Crystal & System & Method & Remark & Change in the electron optical mass on including SOC (rigid bands of the undoped host filled with as many electrons) [%] \\
\hline
MgZnO2 (Pmc21) with Ga on 3.12% of the Zn sites (6.6×10²⁰ cm⁻³) & ordered alloy, periodic array of neutral dopants, at the undoped r2SCAN lattice & r²SCAN & the same calculation in HSE06 missed its lab check & 0.0 \\
P6_3mc ZnO with a substitutional Bi_Zn concentration of 5.9×10²⁰ cm⁻³ (1.39% of Zn sites) & periodic charge-neutral doping, pristine r2SCAN lattice constants & r²SCAN & the same calculation in HSE06 missed its lab check & 0.0 \\